{"compound": "CoPtNi", "space_group": "Imm2", "method": "EAM (force field)", "incompressibility [GPa]": 205}
{"compound": "In₃AlAs₂Bi₂", "space_group": "P3m1", "method": "HSE06", "incompressibility [GPa]": 47}
{"compound": "Cd₃Zn₂Se₂Te₃", "space_group": "R3m", "method": "PET-OMAD-S (machine-learned potential)", "incompressibility [GPa]": 47}
{"compound": "Cr₂Fe₃CoGa₂C₂", "space_group": "Fmmm", "method": "SevenNet-0 (machine-learned potential)", "incompressibility [GPa]": 185}
{"compound": "LaSc2N", "space_group": "R-3m", "method": "HSE06", "incompressibility [GPa]": 66}
{"compound": "Nb₄Mo", "space_group": "I4/m", "method": "PBEsol", "incompressibility [GPa]": 198}
{"compound": "Ti₂ZnAl₃", "space_group": "Cmmm", "method": "PET-OMat-S (machine-learned potential)", "incompressibility [GPa]": 101}
{"compound": "Ta₂NbTiS₈", "space_group": "Pmm2", "method": "rVV10", "incompressibility [GPa]": 51}
{"compound": "SrPdAg₄", "space_group": "P-6m2", "method": "PET-OMat-S (machine-learned potential)", "incompressibility [GPa]": 69}
{"compound": "Mg₄Sb₅As₃", "space_group": "P1", "method": "PBEsol", "incompressibility [GPa]": 36}
{"compound": "ZrTiPt₂Cu₂In₂", "space_group": "P-4m2", "method": "HSE06", "incompressibility [GPa]": 156}
{"compound": "HfMo₂SiC₄", "space_group": "P3m1", "method": "PBEsol", "incompressibility [GPa]": 208}
{"compound": "NaTiSe₂", "space_group": "I-4m2", "method": "PBEsol", "incompressibility [GPa]": 35}
{"compound": "HfCl2IBr", "space_group": "Pc", "method": "LDA", "incompressibility [GPa]": 17}
{"compound": "Cd2HgSeTe2", "space_group": "Imm2", "method": "Stillinger-Weber (force field)", "incompressibility [GPa]": 46}
{"compound": "MnBiSbO₆", "space_group": "P312", "method": "PET-OMat-S (machine-learned potential)", "incompressibility [GPa]": 100}
{"compound": "B₂NP", "space_group": "P3m1", "method": "WC", "incompressibility [GPa]": 219}
{"compound": "TaPdZn₂", "space_group": "P4/mmm", "method": "PET-OMat-S (machine-learned potential)", "incompressibility [GPa]": 145}
{"compound": "Hf₂WRu", "space_group": "P4/mmm", "method": "SevenNet-l3i5 (machine-learned potential)", "incompressibility [GPa]": 168}
{"compound": "W₃NbC₂N₂", "space_group": "Pmm2", "method": "PET-OMat-S (machine-learned potential)", "incompressibility [GPa]": 355}
{"compound": "CdLaLuSiO₆", "space_group": "R3", "method": "SevenNet-0 (machine-learned potential)", "incompressibility [GPa]": 148}
{"compound": "La₂W₄SiGe₃C₂", "space_group": "I4mm", "method": "PET-OMAD-S (machine-learned potential)", "incompressibility [GPa]": 156}
{"compound": "BaEu₃Zn₂", "space_group": "P4mm", "method": "HSE06", "incompressibility [GPa]": 17}
{"compound": "RuNi₂Ge₄", "space_group": "R-3m", "method": "MACE-MPA-0 (machine-learned potential)", "incompressibility [GPa]": 127}